Compound  Method  Specific resistance [fΩ m²]
S-doped Mo Σ3(111) GB (substitution at the compact site)  LDA (CP2K, on a learned potential's structure, transmission mesh ang: 130)  1.227